Simulation summary

Cl3Mo (No. 221) | WC | near-Fermi-level density of states (DOS, window half-width ≈ 0.2 eV) 1.183 states/eV per atom | mean magnitude of the group velocity on the Fermi surface 3.917 10⁵ m/s
ordered MnP0.25As0.75 (No. 6), uniaxial strain ε = +3.6% along [001] | PBEsol | near-Fermi-level density of states (DOS, window half-width ≈ 0.2 eV) 0.551 states/eV per atom | spin polarization near EF -53.39 % | largest local spin magnetic moment μ_spin 1.643 μ_B | E(ε) − E(0) 10.96 meV per atom | uniaxial normal stress (compression negative) 7.400 GPa
NbSnS2Se2 (C2/m), +3% shear strain between [010] and [001] | r²SCAN-L | near-Fermi-level density of states (DOS, window half-width ≈ 0.2 eV) 0.442 states/eV per atom
NiPt4RuSi4 (No. 38), uniaxial strain ε = +0.5% along [100] | N12 | near-Fermi-level density of states (DOS, window half-width ≈ 0.2 eV) 0.479 states/eV per atom
Cu4MoPt5 (No. 123), biaxial ε∥ = +1%, (001) plane | PBEsol | near-Fermi-level density of states (DOS, window half-width ≈ 0.2 eV) 0.788 states/eV per atom | E(ε) − E(0) 1.851 meV per atom | average in-plane stress (tensile positive) 2.055 GPa
eta-AuSn4 (No. 68) | mBEEF | near-Fermi-level density of states (DOS, window half-width ≈ 0.2 eV) 0.420 states/eV per atom
CrB-type SiZr, uniaxial strain ε = -1% along [001] | LDA | near-Fermi-level density of states (DOS, window half-width ≈ 0.2 eV) 0.275 states/eV per atom | mean magnitude of the group velocity on the Fermi surface 4.876 10⁵ m/s
Sc4SnSe3 (Cmmm), on the lattice of Sc4GeSe3 | LDA | near-Fermi-level density of states (DOS, window half-width ≈ 0.2 eV) 0.452 states/eV per atom
TiPt3Al5 (Imm2) | LDA | near-Fermi-level density of states (DOS, window half-width ≈ 0.2 eV) 0.596 states/eV per atom
Pt2Sn3 (No. 167) | PBEsol (remark: doubtful) | near-Fermi-level density of states (DOS, window half-width ≈ 0.2 eV) 0.356 states/eV per atom
AlPt7 (No. 225), external pressure of 2 GPa | r²SCAN+SOC (remark: doubtful) | near-Fermi-level density of states (DOS, window half-width ≈ 0.2 eV) 0.933 states/eV per atom
Ag2Au5V (No. 139) | HSE06 | near-Fermi-level density of states (DOS, window half-width ≈ 0.2 eV) 0.260 states/eV per atom | spin polarization near EF 7.33 % | largest local spin magnetic moment μ_spin 2.569 μ_B
Ca2Ir4InGe3 (P-4m2) | AM05 | near-Fermi-level density of states (DOS, window half-width ≈ 0.2 eV) 0.437 states/eV per atom
Pd7Sn3 (No. 12) | HSE06 | near-Fermi-level density of states (DOS, window half-width ≈ 0.2 eV) 0.329 states/eV per atom
Bi2CuSn (No. 122) | r2SCAN | near-Fermi-level density of states (DOS, window half-width ≈ 0.2 eV) 0.508 states/eV per atom
KSmTe2 (No. 166) | MS-PBEl | near-Fermi-level density of states (DOS, window half-width ≈ 0.2 eV) 1.097 states/eV per atom | mean magnitude of the group velocity on the Fermi surface 1.126 10⁵ m/s | spin polarization near EF 96.78 % | largest local spin magnetic moment μ_spin 5.235 μ_B